First-principles data

amorphous SiO2 with a methylated surface, used as a model of SiOCH, having 2.8 Si-CH3 and 1.4 OH per square nanometer, reaction O-H* + Ru(EtCp)2 → O-Ru(EtCp)* + EtCpH (Ru(EtCp)2 = bis(ethylcyclopentadienyl)ruthenium) at a full inhibitor layer of butyltrihydroxysilane (bound by Si(nBu)(OH)3 → SiC4H11O3* + H*; 2.8 per nm²), 1.45 nm² cell, gas at 10 Pa by transition-state theory on r2SCAN+rVV10 (remark: not checked against measurements; a higher saddle may lie on the way; a lower path may exist; one patch of a glass that a learned potential made; the slab may have a lower form; with estimated vibrations) -> log₁₀ of the net reaction rate per surface site (s⁻¹) at 150 °C, side reactions ignored -37.5, log₁₀ of the net reaction rate per surface site (s⁻¹) at 250 °C, side reactions ignored -30.6, log₁₀ of the net reaction rate per surface site (s⁻¹) at 350 °C, side reactions ignored -25.8
amorphous Si3N4 film surface with NH2 and NH site densities of 4.3 and 4.3 nm⁻², respectively, reaction RuO4 → RuO4* (in which the surface's Si-N bond parts) at a full inhibitor layer of 2,2,6,6-tetramethyl-3,5-heptanedione (enol) (bound by Hthd + NH2* → C11H19O2* + NH3; 1.7 per nm²), less one molecule per cell,, 1.16 nm² cell, gas at 10 Pa by transition-state theory on HSE06-D3(BJ)//r2SCAN+rVV10 (remark: not checked against measurements; from a constrained structure, not a true saddle; its edge-sharing tetrahedra may be unusually reactive; one patch of a glass that a learned potential made; the final products' energy is unknown; the reference layer relaxed to a lower form; the slab has a lower form; with estimated vibrations) -> log₁₀ of the net reaction rate per surface site (s⁻¹) at 150 °C, side reactions ignored -38.9, log₁₀ of the net reaction rate per surface site (s⁻¹) at 250 °C, side reactions ignored -31.3, log₁₀ of the net reaction rate per surface site (s⁻¹) at 350 °C, side reactions ignored -26.1
bare W(110) surface, reaction SiH2I2 → SiH2I* + I* at a full inhibitor layer of aniline (bound by aniline → C6H6N* + ½ H2; 2.0 per nm²), 1.48 nm² cell, gas at 10 Pa by transition-state theory on r2SCAN+rVV10 (remark: not checked against measurements; an upper limit; with estimated vibrations) -> log₁₀ of the net reaction rate per surface site (s⁻¹) at 250 °C, side reactions ignored 4.1, log₁₀ of the net reaction rate per surface site (s⁻¹) at 400 °C, side reactions ignored 4.1, log₁₀ of the net reaction rate per surface site (s⁻¹) at 550 °C, side reactions ignored 4.0
bare Cu(111) surface, reaction Zr(NMe2)4 → Zr(NMe2)3* + NMe2* (Zr(NMe2)4 = tetrakis(dimethylamido)zirconium) at a full inhibitor layer of acetylacetone (enol) (bound by Hacac → C5H7O2* + ½ H2; 2.7 per nm²), 1.48 nm² cell, gas at 10 Pa by transition-state theory on optB88-vdW//r2SCAN+rVV10 (remark: not checked against measurements; a higher saddle may lie on the way; a product has no bond to the surface, and might desorb; from a constrained structure, not a true saddle; includes a rearrangement of the surface; the inhibitors move aside, over an unknown barrier; with estimated vibrations) -> log₁₀ of the net reaction rate per surface site (s⁻¹) at 150 °C, side reactions ignored -6.8, log₁₀ of the net reaction rate per surface site (s⁻¹) at 250 °C, side reactions ignored -6.7, log₁₀ of the net reaction rate per surface site (s⁻¹) at 350 °C, side reactions ignored -6.5
a-Al2O3 with a surface OH coverage of 7.2 per nm², reaction O-H* + Ru(tmm)(CO)3 → O-Ru(CO)3(tmm·H)* (Ru(tmm)(CO)3 = tricarbonyl(trimethylenemethane)ruthenium) at a full inhibitor layer of acetylacetone (enol) (bound by Hacac + OH* → C5H7O2* + H2O; 3.6 per nm²), 1.11 nm² cell, gas at 10 Pa by transition-state theory on ωB97M-V//r2SCAN+rVV10 (remark: not checked against measurements; a higher saddle may lie on the way; a surface atom is drawn up, over an unknown barrier; an unconfirmed saddle; one patch of a glass that a learned potential made; the product can fall back, so it assumes a further step that takes 1 s; the slab has a lower form; with estimated vibrations) -> log₁₀ of the net reaction rate per surface site (s⁻¹) at 150 °C, side reactions ignored -33.5, log₁₀ of the net reaction rate per surface site (s⁻¹) at 250 °C, side reactions ignored -29.8, log₁₀ of the net reaction rate per surface site (s⁻¹) at 350 °C, side reactions ignored -27.3
bare Ru(0001) surface, reaction [C4H9S]* + Ru(tmm)(CO)3 → [C4H9S]Ru(tmm)(CO)2* + CO (Ru(tmm)(CO)3 = tricarbonyl(trimethylenemethane)ruthenium) at a full inhibitor layer of butanethiol (bound by BuSH → C4H9S* + ½ H2; 5.7 per nm²), 1.57 nm² cell, gas at 10 Pa by transition-state theory on r2SCAN+rVV10 (remark: not checked against measurements; from a constrained structure, not a true saddle; the final products' energy is unknown; with estimated vibrations) -> log₁₀ of the net reaction rate per surface site (s⁻¹) at 150 °C, side reactions ignored -73.2, log₁₀ of the net reaction rate per surface site (s⁻¹) at 250 °C, side reactions ignored -59.5, log₁₀ of the net reaction rate per surface site (s⁻¹) at 350 °C, side reactions ignored -50.1
a-Ta2O5 with a surface OH coverage of 4.7 per nm², reaction MoCl5 → MoCl4* + Cl* at a full inhibitor layer of ethanol (bound by EtOH + OH* → C2H5O* + H2O; 4.7 per nm²), 1.27 nm² cell, gas at 10 Pa by transition-state theory on optB88-vdW//r2SCAN+rVV10 (remark: not checked against measurements; an unconfirmed saddle; in the adsorbed product the ligand only bridges to the surface; one patch of a glass that a learned potential made; the product can fall back, so it assumes a further step that takes 1 s; the slab has a lower form; with estimated vibrations) -> log₁₀ of the net reaction rate per surface site (s⁻¹) at 250 °C, side reactions ignored -11.9, log₁₀ of the net reaction rate per surface site (s⁻¹) at 400 °C, side reactions ignored -12.2, log₁₀ of the net reaction rate per surface site (s⁻¹) at 550 °C, side reactions ignored -12.3
aminated monoclinic HfO2(001), with 3.8 bridging NH2 and 3.8 bridging OH per nm², reaction SiMe3(NMe2) → SiMe3* + NMe2* (SiMe3(NMe2) = (dimethylamino)trimethylsilane), 1.06 nm² cell, gas at 10 Pa by transition-state theory on rev-vdW-DF2//r2SCAN+rVV10 (remark: this method missed its lab check on sticking probabilities; the product can fall back, so it assumes a further step that takes 1 s; the slab has a lower form; with estimated vibrations) -> log₁₀ of the net reaction rate per surface site (s⁻¹) at 150 °C, side reactions ignored -21.1, log₁₀ of the net reaction rate per surface site (s⁻¹) at 250 °C, side reactions ignored -20.1, log₁₀ of the net reaction rate per surface site (s⁻¹) at 350 °C, side reactions ignored -19.3, log₁₀ of the net reaction rate per surface site (s⁻¹) at 450 °C, side reactions ignored -18.8
H/Si(100)-(2×1) at one H per dimer atom, reaction Si-H* + Hf(NMe2)4 → Si-NMe2* + HfH(NMe2)3 (Hf(NMe2)4 = tetrakis(dimethylamido)hafnium) at a full inhibitor layer of butylphosphonic acid (bound by BuPO3H2 + H* → PC4H10O3* + H2; 5.1 per nm²), less one molecule per cell,, 1.18 nm² cell, gas at 10 Pa by transition-state theory on optB88-vdW//r2SCAN+rVV10 (remark: not checked against measurements; a structure isn't fully relaxed; a surface atom is drawn up, over an unknown barrier; from a constrained structure, not a true saddle; other bonds change too; the final products' energy is unknown; with estimated vibrations) -> log₁₀ of the net reaction rate per surface site (s⁻¹) at 150 °C, side reactions ignored -43.6, log₁₀ of the net reaction rate per surface site (s⁻¹) at 250 °C, side reactions ignored -36.4, log₁₀ of the net reaction rate per surface site (s⁻¹) at 350 °C, side reactions ignored -31.6